Computed values

HSE06@PBE predicts that 4H-SiC [P63mc] (+2.4% biaxial strain in the (0001) plane) has a computed minimum direct band gap of 4.300 eV. Experimentally, unstrained SiC (3C, F-43m) has a smallest direct gap of 6.0 eV (298 K).
PBE predicts that cubic CuF₃K has a D(E) averaged from about 0.2 eV below to about 0.2 eV above E_F of 0.344 states/eV per atom.
PBE gives CoCu3 [Cmmm] (+3% biaxial strain in the (001) plane) a net spin moment of 0.35 μB per atom.
EAM (force field) gives Ni2Cu3 [C2/m] (-2% biaxial strain in the (001) plane) an atomic volume of 11.4 Å³/atom.